Computed values

Crystal	System	Method	Remark	Result
isolated neutral S–Ar atom pair	lowest state found, E(AB) − E(A) − E(B)	scalar-relativistic ωB97M-V	not checked against measurements	interaction energy (2.8 Å apart) 0.162 eV; interaction energy (3 Å apart) 0.059 eV; interaction energy (3.25 Å apart) 0.005 eV
isolated neutral H–Cl atom pair	lowest state found, E(AB) − E(A) − E(B)	scalar-relativistic CCSD(T)	not checked against measurements	interaction energy (0.6 Å apart) 31.06 eV; interaction energy (0.7 Å apart) 14.83 eV; interaction energy (0.8 Å apart) 5.562 eV; interaction energy (0.9 Å apart) 0.342 eV; interaction energy (1 Å apart) -2.498 eV; interaction energy (1.1 Å apart) -3.926 eV
isolated neutral Hf–Hf atom pair	lowest state found, E(AB) − E(A) − E(B)	scalar-relativistic Hartree-Fock	not checked against measurements	interaction energy (0.4 Å apart) 9844.9 eV; interaction energy (0.45 Å apart) 6833.9 eV; interaction energy (0.5 Å apart) 4834.5 eV; interaction energy (0.6 Å apart) 2472.3 eV; interaction energy (0.7 Å apart) 1318.2 eV; interaction energy (0.8 Å apart) 744.5 eV
isolated neutral Mg–Lu atom pair	lowest state found, E(AB) − E(A) − E(B)	scalar-relativistic MP2	not checked against measurements	interaction energy (2 Å apart) 3.844 eV; interaction energy (2.2 Å apart) 2.206 eV; interaction energy (2.4 Å apart) 1.294 eV; interaction energy (2.6 Å apart) 0.685 eV; interaction energy (2.8 Å apart) 0.267 eV; interaction energy (3 Å apart) 0.095 eV
isolated neutral Fe–Se atom pair	lowest state found, E(AB) − E(A) − E(B)	scalar-relativistic Hartree-Fock	not checked against measurements	interaction energy (1.2 Å apart) 44.60 eV; interaction energy (1.3 Å apart) 29.09 eV; interaction energy (1.4 Å apart) 18.60 eV; interaction energy (1.5 Å apart) 11.71 eV; interaction energy (1.6 Å apart) 7.138 eV; interaction energy (1.8 Å apart) 2.135 eV
an isolated pair of neutral Be and Cd atoms	lowest electronic state found, relative to the separate atoms	scalar-relativistic CCSD(T)	not checked against measurements	interaction energy (1 Å apart) 39.37 eV; interaction energy (1.1 Å apart) 26.56 eV; interaction energy (1.2 Å apart) 18.46 eV; interaction energy (1.3 Å apart) 13.13 eV; interaction energy (1.4 Å apart) 9.501 eV; interaction energy (1.5 Å apart) 6.980 eV
isolated neutral C–Sn atom pair	lowest state found, E(AB) − E(A) − E(B)	scalar-relativistic CCSD(T)	not checked against measurements	interaction energy (0.15 Å apart) 9864.4 eV; interaction energy (0.2 Å apart) 5780.0 eV; interaction energy (0.25 Å apart) 3610.1 eV; interaction energy (0.3 Å apart) 2366.4 eV; interaction energy (0.35 Å apart) 1628.3 eV; interaction energy (0.4 Å apart) 1169.2 eV
isolated neutral I–Pt atom pair	lowest state found, E(AB) − E(A) − E(B)	scalar-relativistic LDA	not checked against measurements	interaction energy (0.9 Å apart) 522.9 eV; interaction energy (1 Å apart) 329.8 eV; interaction energy (1.1 Å apart) 208.8 eV
an isolated pair of neutral Ru and Re atoms	lowest electronic state found, relative to the separate atoms	scalar-relativistic ωB97M-V	not checked against measurements	interaction energy (0.8 Å apart) 653.2 eV; interaction energy (0.9 Å apart) 383.0 eV; interaction energy (1 Å apart) 227.3 eV
isolated neutral Te–Tl atom pair	lowest state found, E(AB) − E(A) − E(B)	scalar-relativistic MP2	not checked against measurements; lacks spin-orbit coupling, which matters here	interaction energy (2 Å apart) 2.459 eV; interaction energy (2.2 Å apart) -0.747 eV; interaction energy (2.4 Å apart) -2.003 eV
isolated neutral Cu–In atom pair	lowest state found, E(AB) − E(A) − E(B)	scalar-relativistic PBE0	not checked against measurements	interaction energy (1.3 Å apart) 40.02 eV; interaction energy (1.4 Å apart) 25.18 eV; interaction energy (1.5 Å apart) 15.77 eV; interaction energy (1.6 Å apart) 9.509 eV; interaction energy (1.8 Å apart) 2.680 eV; interaction energy (2 Å apart) -0.261 eV
an isolated pair of neutral Y and Mo atoms	lowest electronic state found, relative to the separate atoms	scalar-relativistic ωB97M-V	not checked against measurements	interaction energy (0.3 Å apart) 9985.0 eV; interaction energy (0.35 Å apart) 6721.9 eV; interaction energy (0.4 Å apart) 4776.9 eV; interaction energy (0.45 Å apart) 3391.6 eV; interaction energy (0.5 Å apart) 2423.0 eV; interaction energy (0.6 Å apart) 1341.4 eV
isolated neutral Be–Ca atom pair	lowest state found, E(AB) − E(A) − E(B)	scalar-relativistic ωB97M-V	not checked against measurements	interaction energy (1.3 Å apart) 10.15 eV; interaction energy (1.4 Å apart) 7.905 eV; interaction energy (1.5 Å apart) 6.365 eV; interaction energy (1.6 Å apart) 5.218 eV; interaction energy (1.8 Å apart) 3.573 eV; interaction energy (2 Å apart) 2.562 eV
isolated neutral Cr–As atom pair	lowest state found, E(AB) − E(A) − E(B)	scalar-relativistic r2SCAN	not checked against measurements	interaction energy (0.6 Å apart) 711.9 eV; interaction energy (0.7 Å apart) 428.7 eV; interaction energy (0.8 Å apart) 267.7 eV; interaction energy (0.9 Å apart) 167.8 eV; interaction energy (1 Å apart) 105.6 eV; interaction energy (1.1 Å apart) 66.79 eV
an isolated pair of neutral Zn and Os atoms	lowest electronic state found, relative to the separate atoms	scalar-relativistic Hartree-Fock	not checked against measurements; lacks spin-orbit coupling, which matters here	interaction energy (1.6 Å apart) 13.95 eV; interaction energy (1.8 Å apart) 6.087 eV; interaction energy (2 Å apart) 2.571 eV; interaction energy (2.2 Å apart) 1.086 eV; interaction energy (2.4 Å apart) 0.558 eV
an isolated pair of neutral N and Se atoms	lowest electronic state found, relative to the separate atoms	scalar-relativistic CCSD(T)	not checked against measurements	interaction energy (0.125 Å apart) 11205.0 eV; interaction energy (0.15 Å apart) 8062.2 eV; interaction energy (0.2 Å apart) 4610.9 eV; interaction energy (0.25 Å apart) 2937.7 eV; interaction energy (0.3 Å apart) 2002.4 eV; interaction energy (0.35 Å apart) 1369.2 eV
an isolated pair of neutral Si and Sn atoms	lowest electronic state found, relative to the separate atoms	scalar-relativistic Hartree-Fock	not checked against measurements	interaction energy (0.7 Å apart) 479.5 eV; interaction energy (0.8 Å apart) 291.9 eV; interaction energy (0.9 Å apart) 179.4 eV; interaction energy (1 Å apart) 113.5 eV; interaction energy (1.1 Å apart) 74.15 eV; interaction energy (1.2 Å apart) 49.73 eV
isolated neutral H–Zn atom pair	lowest state found, E(AB) − E(A) − E(B)	scalar-relativistic MP2	not checked against measurements	interaction energy (0.6 Å apart) 36.53 eV; interaction energy (0.7 Å apart) 21.66 eV; interaction energy (0.8 Å apart) 12.82 eV; interaction energy (0.9 Å apart) 7.333 eV; interaction energy (1 Å apart) 3.899 eV; interaction energy (1.1 Å apart) 1.768 eV
an isolated pair of neutral I and Ir atoms	lowest electronic state found, relative to the separate atoms	scalar-relativistic LDA	not checked against measurements; lacks spin-orbit coupling, which matters here	interaction energy (2 Å apart) -1.787 eV; interaction energy (2.2 Å apart) -3.635 eV
isolated neutral Ni–Y atom pair	lowest state found, E(AB) − E(A) − E(B)	scalar-relativistic LDA	not checked against measurements	interaction energy (0.6 Å apart) 973.2 eV; interaction energy (0.7 Å apart) 533.2 eV; interaction energy (0.8 Å apart) 295.3 eV; interaction energy (0.9 Å apart) 169.7 eV; interaction energy (1 Å apart) 100.1 eV; interaction energy (1.1 Å apart) 59.18 eV
isolated neutral Zr–Os atom pair	lowest state found, E(AB) − E(A) − E(B)	scalar-relativistic CCSD(T)	not checked against measurements	interaction energy (0.7 Å apart) 1059.5 eV; interaction energy (0.9 Å apart) 373.6 eV; interaction energy (1 Å apart) 223.0 eV
isolated neutral Ti–Ba atom pair	lowest state found, E(AB) − E(A) − E(B)	scalar-relativistic PBE0	not checked against measurements	interaction energy (0.7 Å apart) 635.0 eV; interaction energy (0.8 Å apart) 401.5 eV; interaction energy (0.9 Å apart) 265.0 eV; interaction energy (1 Å apart) 175.2 eV; interaction energy (1.1 Å apart) 115.2 eV; interaction energy (1.2 Å apart) 77.37 eV
isolated neutral Co–Sn atom pair	lowest state found, E(AB) − E(A) − E(B)	scalar-relativistic PBE0	not checked against measurements	interaction energy (2.2 Å apart) -1.546 eV
isolated neutral Cr–Sn atom pair	lowest state found, E(AB) − E(A) − E(B)	scalar-relativistic ωB97M-V	not checked against measurements	interaction energy (1.3 Å apart) 47.00 eV; interaction energy (1.4 Å apart) 30.68 eV; interaction energy (1.5 Å apart) 20.02 eV; interaction energy (1.6 Å apart) 12.91 eV; interaction energy (1.8 Å apart) 5.012 eV; interaction energy (2 Å apart) 1.455 eV